Zn on Ta's site in amorphous Ta50C25N25, mean over sites | DFT-r2SCAN (remark: not checked against measurements; a learned potential made the glass; only 2 sites gave a value; sites were chosen for an easy hop of the host's atom) | barrier to hop into a neighbouring Ta vacancy: 0.15 eV
amorphous Ru50Ta50 with one Ta atom replaced by Ir, mean value over the sites sampled | RPBE on r2SCAN geometries (remark: not checked against measurements; a learned potential made the glass; only 1 site gave a value; sites were chosen for an easy hop of the host's atom) | barrier to hop into a neighbouring Ta vacancy: 1.41 eV
amorphous Ta75Si25 with one Ta atom replaced by Sb, mean value over the sites sampled | PBEsol on r2SCAN geometries (remark: not checked against measurements; a learned potential made the glass; some hops end in hardly any well; only 2 sites gave a value; sites were chosen for an easy hop of the host's atom) | barrier to hop into a neighbouring Ta vacancy: 0.46 eV | activation energy of the vacancy hop relative to Ta's own (barrier difference less binding): -0.23 eV